Calculated properties

RbF (100) (Fm-3m)/InN (10-10) (P63mc) interface by r2SCAN+rVV10 => work of separation W_sep 0.60 J/m^2, minimum distance across the interface d_min 2.24 Å, interface dipole (ID) -2.49 eV